DFT results

DFT-r2SCAN gives FeCr2Se4 [C2/m] a hole mass (at 5° from the normal to the ab plane) of 1.2 m_e, a hole mass (along b) of 1.4 m_e and a hole mass (at 5° from a) of 2.0 m_e.
r²SCAN+U gives monoclinic WO₂ [P2₁/c] a hole mass (at 4° from c) of 0.78 m_e, a hole mass (along b) of 0.83 m_e and a hole mass (at 4° from the normal to the bc plane) of 9.8 m_e.
DFT-r2SCAN predicts that K₂Pt(CN)₄Cl₂ [P2₁/c] has a hole mass (along c) of 2.2 m_e and a hole mass (along b) of 3.1 m_e.
DFT-r2SCAN predicts that K₃LiP₂O₇ [C222₁] has a hole mass (along c) of 6.8 m_e, a hole mass (along b) of 25 m_e and a hole mass (along a) of 28 m_e.
r²SCAN+rVV10 predicts that HgZr₂Br₄ [C2/m] has a hole mass (at 3° from the normal to the ab plane) of 0.86 m_e, a hole mass (along b) of 1.0 m_e and a hole mass (at 3° from a) of 1.7 m_e.
r²SCAN+rVV10 predicts that Na₃LaNp₂Te₆ [C2/m] has a hole mass (at 17° from a) of 0.45 m_e, a hole mass (at 17° from the normal to the ab plane) of 1.3 m_e and a hole mass (along b) of 1.6 m_e.
r²SCAN+rVV10 gives CsRbGeSeS₂ [C2/m] a hole mass (along b) of 0.86 m_e, a hole mass (at 10° from the normal to the ab plane) of 2.5 m_e and a hole mass (at 10° from a) of 4.8 m_e.
r²SCAN+rVV10 gives C₅H₄O₄N₂ [P2₁] a hole mass (at 4° from [10−1]) of 3.0 m_e, a hole mass (along b) of 8.9 m_e and a hole mass (at 26° from the normal to the bc plane) of 17 m_e.
r²SCAN+rVV10 gives Fr2SiP2 [Ibam] a hole mass (along c) of 0.50 m_e, a hole mass (along b) of 1.6 m_e and a hole mass (along a) of 1.8 m_e.
DFT-r2SCAN gives Sr₃CaIrO₆ [R3̄c] a hole mass (in the ab plane) of 3.0 m_e and a hole mass (along c) of 2.2 m_e.
r²SCAN+rVV10 gives SnBr₄ [P2₁/c] a hole mass (at 9° from [101]) of 3.7 m_e, a hole mass (along b) of 6.4 m_e and a hole mass (at 8° from [10−1]) of 9.7 m_e.
r²SCAN+rVV10 predicts that TlPO₂F₂ [Cmcm] has a hole mass (along a) of 0.88 m_e, a hole mass (along b) of 14 m_e and a hole mass (along c) of 14 m_e.
r²SCAN+U predicts that CrTa₂O₅N [Pc] has a hole mass (along b) of 7.5 m_e, a hole mass (at 7° from the normal to the ab plane) of 12 m_e and a hole mass (at 7° from a) of 18 m_e.
r²SCAN+rVV10 gives Cs₂PtTeSe [Imm2] a hole mass (along c) of 0.80 m_e, a hole mass (along a) of 0.97 m_e and a hole mass (along b) of 1.9 m_e.
r²SCAN+rVV10 predicts that C₈H₆CaO₅ [P2₁/c] has a hole mass (at 21° from [101]) of 9.9 m_e and a hole mass (along b) of 19 m_e.
r²SCAN+U gives FeScO3 [Pnma] a hole mass (along a) of 1.1 m_e and a hole mass (along c) of 1.2 m_e.
r²SCAN+U predicts that CrTiGeO₆ [P4₂nm] has a hole mass (in the ab plane) of 1.8 m_e and a hole mass (along c) of 2.4 m_e.
r²SCAN+rVV10 gives Sb(SO₄)F₃ [P2₁2₁2₁] a hole mass (along a) of 8.0 m_e, a hole mass (along b) of 11 m_e and a hole mass (along c) of 33 m_e.
r²SCAN+rVV10 gives C₃₂H₃₆N₈O₂Tl₂ [P1̄] a hole mass (at 12° from [1−11]) of 11 m_e and a hole mass (at 8° from [1−1−1]) of 42 m_e.
r²SCAN+U+rVV10 gives CrO(AsO4) [P21/c] a hole mass (at 2° from the normal to the ab plane) of 5.4 m_e, a hole mass (along b) of 5.6 m_e and a hole mass (at 2° from a) of 9.1 m_e.
r²SCAN+U+rVV10 gives Li₃Tl₃CrBr₈ [C2/m] a hole mass (along a) of 1.8 m_e, a hole mass (along b) of 6.8 m_e and a hole mass (normal to the ab plane) of 17 m_e.
DFT-r2SCAN predicts that Li₂SrSiSe₄ [I4̄2m] has a hole mass (in the ab plane) of 0.61 m_e and a hole mass (along c) of 1.1 m_e.
DFT-r2SCAN gives KSm(SO₄)₂·H₂O [P2₁/c] a hole mass (at 10° from [101]) of 11 m_e, a hole mass (along b) of 17 m_e and a hole mass (at 9° from [10−1]) of 26 m_e.
r²SCAN+rVV10 predicts that Rb₂Y₂NpSe₆ [C2/m] has a hole mass (along b) of 2.5 m_e and a hole mass (along a) of 6.5 m_e.